DFT results

Compound & Symmetry & Case & Method & Remark & Result \\
\hline
wakefieldite (cerium vanadate) & - & -0.8% biaxial strain in the (100) plane & DFT (PBE) & doubtful & mean density of states in a window of roughly ±0.4 eV centred on E$_{F}$ 0.759 states/eV per atom; spin polarisation near the Fermi level 84.46 % \\
HfZrTi2Se8 & Pmm2 & -2% biaxial strain in the (001) plane & DFT (PBE) & doubtful: the average over energy may be far from the value at the Fermi level itself, and can even change the other way & mean density of states in a window of roughly ±0.4 eV centred on E$_{F}$ 0.349 states/eV per atom \\
Al$_{3}$B$_{5}$As$_{8}$ & #6 & at 2 GPa & DFT (LDA) & - & mean density of states in a window of roughly ±0.4 eV centred on E$_{F}$ 0.184 states/eV per atom \\
HfZrRe$_{2}$Si$_{2}$ & #38 & - & DFT (PBE) & - & mean density of states in a window of roughly ±0.4 eV centred on E$_{F}$ 0.261 states/eV per atom \\
ReSnS$_{2}$Te$_{2}$ & #44 & +1% biaxial strain in the (100) plane, other dimensions held & DFT (PBEsol) & - & mean density of states in a window of roughly ±0.4 eV centred on E$_{F}$ 0.399 states/eV per atom; strain energy 0.863 meV per atom; average in-plane stress (σ$_{xx}$ + σ$_{yy}$)/2 (tensile > 0) 0.546 GPa \\
Hg$_{4}$Ga$_{4}$SSe$_{7}$ & #156 & on the lattice of In4Ga4SSe7 & DFT (LDA) & - & mean density of states in a window of roughly ±0.4 eV centred on E$_{F}$ 0.432 states/eV per atom \\
iron(III) niobate & #65 & spins ferromagnetic & DFT (LDA) & - & mean density of states in a window of roughly ±0.4 eV centred on E$_{F}$ 0.495 states/eV per atom; spin polarisation near the Fermi level -19.84 %; largest local spin magnetic moment μ$_{spin}$ 3.710 μB \\
TaNbW$_{2}$S$_{8}$ & #65 & - & GFN1-xTB (tight binding) & - & mean density of states in a window of roughly ±0.4 eV centred on E$_{F}$ 0.642 states/eV per atom \\
CuIn$_{5}$S$_{8}$ & #216 & - & DFT (PBE) & - & mean density of states in a window of roughly ±0.4 eV centred on E$_{F}$ 0.050 states/eV per atom \\
In$_{3}$Ga$_{3}$N$_{4}$As$_{2}$ & #156 & +1% biaxial strain in the (10-10) plane & SCAN & - & mean density of states in a window of roughly ±0.4 eV centred on E$_{F}$ 0.075 states/eV per atom \\
HfSn$_{3}$Se$_{8}$ & #115 & at 8 GPa & r2SCAN+rVV10 & doubtful: the average over energy may be far from the value at the Fermi level itself, and can even change the other way & mean density of states in a window of roughly ±0.4 eV centred on E$_{F}$ 0.172 states/eV per atom \\
VW$_{4}$Si$_{10}$ & #139 & at 4 GPa & DFT (LDA) & - & mean density of states in a window of roughly ±0.4 eV centred on E$_{F}$ 0.210 states/eV per atom \\
CoNi$_{4}$Si$_{10}$ & #166 & +2% uniaxial strain along [0001] & r2SCAN+rVV10 & - & mean density of states in a window of roughly ±0.4 eV centred on E$_{F}$ 0.203 states/eV per atom; strain energy 4.230 meV per atom; uniaxial normal stress (compression negative) 5.270 GPa \\
hexagonal ReS4Se4V3 & P-6m2 & - & PBE+D3(BJ) & - & mean density of states in a window of roughly ±0.4 eV centred on E$_{F}$ 0.540 states/eV per atom; spin polarisation near the Fermi level -4.49 %; largest local spin magnetic moment μ$_{spin}$ 0.811 μB \\
Ta3Nb3C2N4 & Cm & at 2.5 GPa & DFT (r2SCAN) & - & mean density of states in a window of roughly ±0.4 eV centred on E$_{F}$ 0.326 states/eV per atom \\
NbW$_{3}$Te$_{8}$ & #6 & - & r2SCAN+D3(BJ) & - & mean density of states in a window of roughly ±0.4 eV centred on E$_{F}$ 0.315 states/eV per atom \\